Formula & Space group & Case & Functional & Remark & Result \\
\hline
Al$_{3}$Ti (titanium trialuminide) & No. 139 & hydrogen–vacancy defect pair ($\mathrm{H_{i}}$–$\mathrm{V_{Ti}}$), Strukturbericht D0_22 & PBEsol & not checked against measurements & defect formation energy relative to the lowest-energy H site at the Al-rich limit where a native defect becomes spontaneous 0.59 eV; defect formation energy relative to the lowest-energy H site at the Ti-rich limit where a native defect becomes spontaneous 2.46 eV; ΔE$_{f}$ relative to the most stable H site (midpoint chemical potentials) 1.52 eV \\
Ag (metallic silver) & No. 225 & hydrogen–vacancy defect pair ($\mathrm{H_{i}}$–$\mathrm{V_{Ag}}$) & PBEsol & not checked against measurements & relative formation energy of H (most stable site = 0) 0.83 eV \\